{"formula": "ordered Cd0.75Zn0.25Te", "sg": "P-43m, no. 215", "case": "neutral tellurium vacancy, Te-rich growth conditions", "xc": "r2SCAN+rVV10", "E_f (unrelaxed) [eV]": 3.98, "change in total magnetic moment [Bohr magnetons]": 0.0}
{"formula": "Ta4SrO11", "sg": "P6322, no. 182", "case": "neutral tantalum vacancy, Wyckoff site 6g, x = 0.64, y = 0, z = 0, tantalum-rich environment", "xc": "r²SCAN", "E_f (unrelaxed) [eV]": 20.58, "change in total magnetic moment [Bohr magnetons]": 1}
{"formula": "BiSb3S6", "sg": "P21/m, no. 11", "case": "neutral sulfur vacancy, 2e site (0.78, 0.25, 0.78), under S-rich conditions", "xc": "r2SCAN+rVV10", "E_f (unrelaxed) [eV]": 1.88, "change in total magnetic moment [Bohr magnetons]": 0.0}
{"formula": "CrScC2", "sg": "P63/mmc, no. 194", "case": "neutral scandium vacancy, Sc-rich growth conditions", "xc": "r²SCAN", "E_f (unrelaxed) [eV]": 4.44, "change in total magnetic moment [Bohr magnetons]": 1.4}
{"formula": "cesium permanganate", "sg": "Pnma, no. 62", "case": "neutral manganese vacancy, Mn-rich growth conditions", "xc": "r²SCAN", "E_f (unrelaxed) [eV]": 15.40}
{"formula": "1T'-TaTe2", "sg": "C2/m", "case": "neutral Ta vacancy, site 2a at 0 0 0, Ta-rich", "xc": "r2SCAN+rVV10", "E_f (unrelaxed) [eV]": 2.82, "change in total magnetic moment [Bohr magnetons]": 0.0}
{"formula": "La8PTe4S3", "sg": "R-3m, no. 166", "case": "neutral phosphorus vacancy, P-rich growth conditions", "xc": "r2SCAN+rVV10", "E_f (unrelaxed) [eV]": 4.83}
{"formula": "D03 GaFe3", "case": "neutral iron vacancy, Fe-rich chemical potential, lattice site 8c, frac. coords. [0.25, 0.25, 0.25]", "xc": "r²SCAN", "remark": "Another defect let the crystal relax to a form that is 8 meV per atom lower, so the crystal may be unstable, though in a metal so small a gain may come from the sampling of k-points", "E_f (unrelaxed) [eV]": 0.93, "change in total magnetic moment [Bohr magnetons]": -2.4}
{"formula": "In2Ag2GeS6", "sg": "Cc, no. 9", "case": "neutral indium vacancy, lattice site 4a (0.02 0.41 0.3), μ_In at the In-rich limit", "xc": "r²SCAN", "E_f (unrelaxed) [eV]": 5.62, "change in total magnetic moment [Bohr magnetons]": 1}
{"formula": "KSc2F7", "sg": "Cmmm", "case": "neutral F vacancy, site 8q at 0.19 0.14 0.5, F-rich", "xc": "r²SCAN", "E_f (unrelaxed) [eV]": 6.93}
{"formula": "BaZrSi3O9", "sg": "P-6c2", "case": "neutral Ba vacancy, Ba-rich", "xc": "r²SCAN", "E_f (unrelaxed) [eV]": 12.27, "change in total magnetic moment [Bohr magnetons]": 2}
{"formula": "Cd2GeP4", "sg": "Pnma, no. 62", "case": "neutral phosphorus vacancy, P-rich chemical potential, lattice site 4c, frac. coords. [0.1, 0.25, 0.96]", "xc": "r²SCAN", "E_f (unrelaxed) [eV]": 2.39, "change in total magnetic moment [Bohr magnetons]": 1}
{"formula": "NiFeP", "sg": "P-62m, no. 189", "case": "neutral iron vacancy, Fe-rich growth conditions", "xc": "r²SCAN", "E_f (unrelaxed) [eV]": 0.19, "change in total magnetic moment [Bohr magnetons]": 2.4}
{"formula": "In4NiPr", "sg": "Cmcm, no. 63", "case": "neutral praseodymium vacancy, Pr-rich growth conditions", "xc": "r²SCAN", "E_f (unrelaxed) [eV]": 3.10, "net magnetic moment change without the 4f contribution [Bohr magnetons]": 0.0}
{"formula": "2H-CuAlO2", "sg": "P63/mmc", "case": "neutral O vacancy, O-rich", "xc": "r²SCAN", "E_f (unrelaxed) [eV]": 6.53, "change in total magnetic moment [Bohr magnetons]": 0.0}
{"formula": "GaMgLa", "sg": "P-62m, no. 189", "case": "neutral lanthanum vacancy, La-rich growth conditions", "xc": "r²SCAN", "E_f (unrelaxed) [eV]": 3.33}
{"formula": "IrBa2O5", "sg": "Pnma, no. 62", "case": "neutral barium vacancy, Ba-rich chemical potential, lattice site 4c, frac. coords. [0.02, 0.25, 0.21]", "xc": "r²SCAN", "E_f (unrelaxed) [eV]": 8.82}
{"formula": "Ru3W", "sg": "P-6m2, no. 187", "case": "neutral ruthenium vacancy, Wyck. 1b, frac. coords. 0 0 0.5, Ru-rich environment", "xc": "r²SCAN", "E_f (unrelaxed) [eV]": 2.86, "change in total magnetic moment [Bohr magnetons]": 0.0}
{"formula": "monoclinic Bi2Rh", "case": "neutral rhodium vacancy, Rh-rich growth conditions", "xc": "r²SCAN", "E_f (unrelaxed) [eV]": 1.88, "change in total magnetic moment [Bohr magnetons]": 0.0}
{"formula": "Co7W", "sg": "P-6m2, no. 187", "case": "neutral tungsten vacancy, W-rich growth conditions", "xc": "r²SCAN", "E_f (unrelaxed) [eV]": 1.56, "change in total magnetic moment [Bohr magnetons]": 6.8}
{"formula": "InPd2Y", "sg": "Fm-3m, no. 225", "case": "neutral yttrium vacancy, Y-rich growth conditions", "xc": "r²SCAN", "E_f (unrelaxed) [eV]": 3.77, "change in total magnetic moment [Bohr magnetons]": 0.0}
{"formula": "orthorhombic lanthanum tantalate", "case": "neutral tantalum vacancy, Ta-rich growth conditions", "xc": "r²SCAN", "E_f (unrelaxed) [eV]": 19.89, "change in total magnetic moment [Bohr magnetons]": 1}
{"formula": "ScSb3Te6", "sg": "R-3m, no. 166", "case": "neutral scandium vacancy, Sc-rich growth conditions", "xc": "r2SCAN+rVV10", "E_f (unrelaxed) [eV]": 5.08}
{"formula": "Nb3NiS6", "sg": "P6322, no. 182", "case": "neutral sulfur vacancy, S-rich growth conditions", "xc": "r²SCAN", "E_f (unrelaxed) [eV]": 3.58, "change in total magnetic moment [Bohr magnetons]": 0.4}